Simulation summary

CuLiSc$_2$Se$_4$ (P2$_1$/m)
functional: r²SCAN
net magnetic moment μ: 0.00 μB/atom